DFT results

* SiH(NMe2)3 adsorbed on β-Si3N4(0001) with 6.0 F and 6.0 NH per nm², molecular adsorbate, areal density 0.67 nm⁻²: rev-vdW-DF2//r2SCAN+rVV10 (remark: not checked against measurements) energy of adsorption, negative when adsorption is favorable -0.57 eV
* SiH2Cl2 adsorbed on the fluorinated α-Al2O3(0001) surface with a bridging F density of 15.3 nm⁻², molecular adsorbate, areal density 0.73 nm⁻²: rev-vdW-DF2//r2SCAN+rVV10 (remark: not checked against measurements) energy of adsorption, negative when adsorption is favorable -0.24 eV
* BuNH2 adsorbed on Si(100)-(2×1), with one Cl on each dimer atom, coverage 0.85 per nm², intact: rev-vdW-DF2//r2SCAN+rVV10 (remark: not checked against measurements) energy of adsorption, negative when adsorption is favorable -0.53 eV
* TiCp2Me2 adsorbed on α-cristobalite SiO2(101) with 4.9 single silanols per nm², molecular adsorbate, areal density 0.61 nm⁻²: RPBE-D3//r2SCAN+rVV10 (remark: the same calculation in r2SCAN+rVV10 missed its lab check) energy of adsorption, negative when adsorption is favorable -0.72 eV
* thiophene adsorbed on bare Cu(111), coverage 1.14 per nm², intact: rev-vdW-DF2 (remark: the same calculation in r2SCAN+rVV10 missed its lab check) energy of adsorption, negative when adsorption is favorable -0.63 eV
* CH3CH2CHCH2 adsorbed on Ru(0001): optB88-vdW//rev-vdW-DF2 (remark: the same calculation in rev-vdW-DF2 missed its lab check) Ead (negative = bound) -1.46 eV, ΔEf [CH4(g)/H2(g) reference] 1.98 eV
* AlMe2Cl adsorbed on bare amorphous HfO2, molecular adsorbate, areal density 0.84 nm⁻²: RPBE-D3//r2SCAN+rVV10 (remark: not checked against measurements; one small patch, and a learned potential made the glass; counts from the monomer, though the vapour can be largely dimers) energy of adsorption, negative when adsorption is favorable -2.69 eV
* Al(NMe2)3 adsorbed on hydroxylated monoclinic ZrO2(-111), with 4.5 bridging OH per nm², molecular adsorbate, areal density 0.75 nm⁻²: rev-vdW-DF2//r2SCAN+rVV10 (remark: not checked against measurements; counts from the monomer, though the vapour can be largely dimers; a bond of the surface opens) energy of adsorption, negative when adsorption is favorable -2.91 eV
* atomic Cl adsorbed on fluorinated bixbyite Y2O3(111), with 9.3 F per nm², coverage 0.52 per nm²: HSE06-D3//r2SCAN+rVV10 (remark: not checked against measurements; the program warned about an electronic state; a self-trapped state could be lower; the gap nearly closes, so it's sensitive to the cell and method; one of several forms of this termination) energy of adsorption, negative when adsorption is favorable -0.60 eV, ΔE_ads relative to ½ Cl2(g) 0.72 eV
* CHF3 on the fully Si–OH terminated 4H-SiC(0001) surface, molecular adsorbate, areal density 1.02 nm⁻²: RPBE-D3//r2SCAN+rVV10 (remark: not checked against measurements; an idealized termination) energy of adsorption, negative when adsorption is favorable -0.20 eV
* MoO2I2/Mo5Si3(110) (Si-terminated): RPBE//rev-vdW-DF2 (remark: the same calculation in rev-vdW-DF2 missed its lab check) Ead (negative = bound) -1.50 eV, formation energy ΔEf with respect to solid molybdenum and gaseous HI, H2O and H2 -2.33 eV
* Al(Me-amd)(C2H5)2 adsorbed on Al-terminated RuAl(100), Me-amd: N,N'-dimethylacetamidinate: optB88-vdW//rev-vdW-DF2 (remark: the same calculation in rev-vdW-DF2 missed its lab check) Ead (negative = bound) -1.96 eV, formation energy ΔEf with respect to solid aluminum and gaseous CH4, NH3 and H2 3.86 eV
* atomic chlorine adsorbed on the Si-terminated (111) surface of CoSi2 with 5.4 preadsorbed SiCl per nm², simulation cell of 1.12 nm² in the surface plane: r2SCAN+rVV10//rev-vdW-DF2 (remark: the same calculation in rev-vdW-DF2 missed its lab check on clean surfaces) Ead (negative = bound) -3.20 eV, weakening of adsorption relative to the clean surface (positive if weaker) 0.17 eV
* MoCl5/Mo3Si(110) (Si-terminated): optB88-vdW//rev-vdW-DF2 (remark: the same calculation in rev-vdW-DF2 missed its lab check) Ead (negative = bound) -3.64 eV, formation energy w.r.t. Mo(s) + HCl(g) + H2(g) -4.66 eV
* H atom adsorbed on bare Cu2O(111), surface coverage 0.81 /nm²: RPBE-D3//r2SCAN+rVV10 (remark: not checked against measurements; distant slab atoms move, so it may depend on the cell's size; the surface is metastable, as it has a lower form) energy of adsorption, negative when adsorption is favorable -2.21 eV, ΔE_ads relative to ½ H2(g) 0.08 eV
* ZnEt2 adsorbed on bare anatase TiO2(101), molecular adsorbate, areal density 0.52 nm⁻²: HSE06-D3//r2SCAN+rVV10 (remark: not checked against measurements) energy of adsorption, negative when adsorption is favorable -1.09 eV
* Pt(MeCp)Me3 adsorbed on bare β-Ga2O3(010), molecular adsorbate, areal density 0.73 nm⁻²: RPBE-D3//r2SCAN+rVV10 (remark: not checked against measurements; partly dissociated, with a bond stretched by over 18%; the surface is metastable, as it has a lower form) energy of adsorption, negative when adsorption is favorable -1.39 eV
* NO on Rh(111): rev-vdW-DF2 (remark: this method missed its lab check) Ead (negative = bound) -2.68 eV, formation energy relative to NH3(g), H2O(g) and H2(g) 1.53 eV
* NH3 adsorbate on a bare α-MoO3(010) slab, molecular adsorbate, areal density 0.77 nm⁻²: ωB97M-V//r2SCAN+rVV10 energy of adsorption, negative when adsorption is favorable -0.37 eV
* atomic O adsorbed on Ge(100)-(2×1), with one Cl on each dimer atom, coverage 0.78 per nm²: ωB97M-V//r2SCAN+rVV10 (remark: not checked against measurements; a bond of the surface opens) energy of adsorption, negative when adsorption is favorable -5.47 eV, ΔE_ads relative to ½ O2(g) -2.80 eV
* AlMe2(OiPr) adsorbed on bare amorphous InGaZnO4, molecular adsorbate, areal density 0.86 nm⁻²: HSE06-D3//r2SCAN+rVV10 (remark: not checked against measurements; one small patch, and a learned potential made the glass; counts from the monomer, though the vapour can be largely dimers) energy of adsorption, negative when adsorption is favorable -3.41 eV
* PF3 adsorbed on Mo(110) already carrying 6.8 O adatoms per square nanometre, simulation cell of 1.75 nm² in the surface plane: r2SCAN+rVV10//rev-vdW-DF2 (remark: the same calculation in rev-vdW-DF2 missed its lab check on clean surfaces) Ead (negative = bound) -1.75 eV
* Si(CH3)3Cl/In0.5Ga0.5As(110) (clean surface), molecular adsorbate, areal density 0.69 nm⁻²: rev-vdW-DF2//r2SCAN+rVV10 (remark: the same calculation in r2SCAN+rVV10 missed its lab check; the alloy is an ordered stand-in) energy of adsorption, negative when adsorption is favorable -0.54 eV
* Al(CH3O)(CH3)2/Al3Ta(110) (Al-terminated): rev-vdW-DF2 (remark: this method missed its lab check) Ead (negative = bound) -2.00 eV, formation energy ΔEf with respect to solid aluminum and gaseous CH4, H2O and H2 -0.34 eV